DFT results

At the r2SCAN ΔSCF level, a W atom (bonded to 1 O at 2.03 Å, 8 W at 2.58 to 3.26 Å and 1 Al at 3.22 Å; 2.1 Å from the defect's centre; in the electrode's outer plane) at an O vacancy (1.4 Å outside the electrode's outer plane) in a stack of amorphous Al2O3 between W(110) electrodes with 6.2 more O per nm² (remark: atoms' shifts narrowly missed their lab check; one small model of the interface; the stack has a lower, rebuilt form) shows a W 4f7/2 BE (vs. EF, calibrated to one measured line) of 30.99 eV and a W 4f XPS chemical shift from the mean line of the electrode interior in the defect-free stack of -0.13 eV.
At the RPBE ΔSCF on r2SCAN+rVV10 geometries level, a surface W atom (bonded to H and 10 W, and to B of the adsorbate; level with the adsorbate-free surface's top heavy atom; one of 3 alike) beside the adsorbed product of the step BH3 → BH2* + H* on adsorbate-free W(110) (adsorption density 0.88 nm⁻²) (remark: its lab check passed, but had no case like this; the product may have lower forms) shows a W 4f7/2 core-level binding energy relative to EF (calibrated against one experimental peak) of 31.30 eV and a ΔBE(W 4f7/2) vs. the substrate peak of -0.10 eV.